First-principles data

Within HISS, carbon on a lattice site in alpha-Sn (Fd-3m, no. 227) (site fraction 1/32) is found to have a mean density of states in a window of roughly ±0.4 eV centred on EF of 0.039 states/eV per atom.
The (11-20) surface of SrNiCuSi (P-6m2, no. 187) (6.1 Å slab) was studied in HSE06 hybrid DFT, where its mean density of states in a window of roughly ±0.2 eV centred on EF equals 0.585 states/eV per atom.
CaPb3O2Po2 (Imma, no. 74) was studied in DFT-LDA, where its conduction-band effective mass equals 0.26 m₀.
Cu4Pt4Au (Imm2, no. 44) was studied in r2SCAN meta-GGA, where its density ρ equals 16.17 g/cm3, its average distance from each atom to its closest neighbor equals 2.622 angstrom, its cell parameter a equals 2.746 angstrom, its b-axis length equals 11.26 angstrom, its lattice parameter c equals 8.181 angstrom and its mean interatomic distance between platinum and its 12 nearest neighbouring atoms equals 2.715 angstrom.
Mg2Cd5S5Se2 (Cm) was studied in HSE06 hybrid DFT, where its computed maximum gap around the Fermi energy equals 2.249 eV and its computed E_gap (HOMO-LUMO) equals 2.249 eV.
Mn substituting for Ti in Ti2NbIn (Fm-3m) (1 in 16) was studied in SevenNet-0 (machine-learned potential), where its ΔE_sub equals 0.27 eV.
Within DFT (PBEsol), the neutral nickel vacancy in UNi4Sn (F-43m, no. 216) (calculated in a cell of 24 atoms) is found to have a mean density of states in a window of roughly ±0.4 eV centred on EF of 1.481 states/eV per atom, a spin polarization near the Fermi level of 39.38 % and a maximum spin magnetic moment on a single atom of 0.948 Bohr magnetons.
Within HSE06 hybrid DFT, Mg4Pb8Se11I (P-3m1, no. 164) is found to have a computed maximum gap around the Fermi energy of 0.636 eV and a computed E_gap (HOMO-LUMO) of 0.000 eV.
An oxygen-for-nitrogen substitution in Hf2InN (R-3m, no. 166) (site fraction 1/7) was studied in r2SCAN meta-GGA, where its mean density of states in a window of roughly ±0.4 eV centred on EF equals 0.376 states/eV per atom.
A neutral titanium-on-aluminum antisite in TiMn2Al (Fm-3m, no. 225) (calculated in a cell of 32 atoms) was studied in DFT (PBEsol) (remark: doubtful), where its net spin magnetisation per cell equals 22.51 Bohr magnetons.
Within r2SCAN meta-GGA, the neutral lanthanum vacancy in LaAuAs (P3m1, no. 156) (calculated in a cell of 27 atoms) is found to have an average nearest-neighbor outward relaxation at the defect site of 0.054 angstrom and a largest host-atom relaxation distance of 0.175 angstrom.
Within r2SCAN meta-GGA, Mg4SnGeO8 (Cm, no. 8) is found to have a conduction-band effective mass of 0.34 m₀.
Within r2SCAN meta-GGA, SrPSe3 (P21/c) is found to have a computed direct gap Eg,dir of 2.519 eV.
Within r2SCAN meta-GGA, a lanthanum-for-yttrium substitution in thortveitite-type Y2Si2O7 (site fraction 1/6) is found to have a cell parameter a of 6.949 angstrom, a b-axis length of 9.039 angstrom, a lattice parameter c of 4.726 angstrom, a ⟨dNN⟩ (dopant site, 6-fold coordination) of 2.451 angstrom and a lattice volume change on a per-atom basis of 1.492 %.
A neutral Sn vacancy in In9GaSn2 (P4/mmm) (24-atom cell) was studied in DFT (PBEsol), where its average nearest-neighbor outward relaxation at the defect site equals -0.081 angstrom and its largest host-atom relaxation distance equals 0.141 angstrom.
V2PdAuNi8 (P-4m2, no. 115) was studied in r2SCAN meta-GGA (remark: doubtful: the average over energy may be far from the value at the Fermi level itself, and can even change the other way), where its mean density of states in a window of roughly ±0.4 eV centred on EF equals 0.981 states/eV per atom.
Within HSE06 hybrid DFT, YHfSb (P4/nmm, no. 129) is found to have a mean density of states in a window of roughly ±0.4 eV centred on EF of 0.595 states/eV per atom.
Co2As2O7 (P1) was studied in PBEsol+DMFT (remark: not the ground state), where its long-time d-shell moment in the paramagnet (maximum over sites) equals 2.871 Bohr magnetons and its max. d-shell μ_inst equals 2.897 Bohr magnetons.
MgSbAs (Cmc21, no. 36) was studied in r2SCAN meta-GGA, where its atomic volume equals 25.2 Å3/atom.
BaSr2Al2SnO9 (P-3m1, no. 164) was studied in MS-B86bl, where its atomic volume equals 12.4 Å3/atom.
Within SCAN, a mercury-for-gallium substitution in AgGaAl5 (P4/mmm, no. 123) (site fraction 1/4) is found to have a mean density of states in a window of roughly ±0.4 eV centred on EF of 0.376 states/eV per atom.
Within MACE-MPA-0 (machine-learned potential), an iridium-for-silicon substitution in eulytite (Bi4Si3O12) (site fraction 1/6) is found to have a ΔE_sub of 8.70 eV.
Al15SiP12As4 (Imm2, no. 44) was studied in r2SCAN meta-GGA (remark: doubtful), where its maximum spin magnetic moment on a single atom equals 0.067 Bohr magnetons.
The (10-10) surface of Y3ZnGa3Ge2 (P-62m, no. 189) (12.2 Å slab) was studied in HSE06 hybrid DFT (remark: doubtful: it includes the strain energy of another functional's geometry), where its surface energy γ equals 1.02 J/m2.
MgMn2F6 (R-3) was studied in HSE06 hybrid DFT, where its maximum spin magnetic moment on a single atom equals 4.408 Bohr magnetons.
ScTi2Ru3 (P4/mmm, no. 123) was studied in r2SCAN meta-GGA, where its mean density of states in a window of roughly ±0.2 eV centred on EF equals 0.338 states/eV per atom.
Within r²SCAN+SOC, Y substituting for Sc (site 3 of 3) in Sc5ZrRu6 (C2/m) (1 in 10) is found to have a mean density of states in a window of roughly ±0.4 eV centred on EF of 0.739 states/eV per atom.
Within HSE06 hybrid DFT, Cu2Ag2TiTe4 (C2) is found to have an atomic volume of 26.8 Å3/atom.
Within DFT (PBEsol), an antimony-for-germanium substitution in IrGe2 (Fm-3m, no. 225) (site fraction 1/16) is found to have a ΔE_sub of 0.28 eV.
Within r2SCAN meta-GGA, a neutral Pd-on-Cu antisite in Pt8PdCu2 (P-1) (33-atom cell) is found to have an average nearest-neighbor outward relaxation at the defect site of 0.030 angstrom and a largest host-atom relaxation distance of 0.056 angstrom.
Within r2SCAN meta-GGA, a phosphorus-for-oxygen substitution in cubic Y2O3 (site fraction 1/24) (remark: doubtful) is found to have a computed maximum gap around the Fermi energy of 1.706 eV. In the lab, undoped Y2O3 (Ia-3) shows a band gap of 5.5 eV.
A silver-for-tin substitution (site 1 of 2) in MgPbSnS3 (P3m1, no. 156) (site fraction 1/8) was studied in HSE06 hybrid DFT (remark: doubtful: it includes the strain energy of another functional's geometry), where its ΔE_sub equals 0.40 eV.